DFT results

r2SCAN+rVV10 run on PtPTe (space group Pbcn) finished: electron effective mass m* (in-plane) = 0.74 m₀, DOS effective mass md* of the conduction band = 2.0 m₀, effective density of states in the conduction band at room temperature = 7.1e+19 cm⁻³, energy separation between the two lowest conduction bands = 0.00 eV, hole effective mass = 1.2 m₀, in-plane mh* = 3.6 m₀
HSE06 run on Fr2LiAsO4 (space group Cmc21) finished: theoretical bandgap energy = 5.21 eV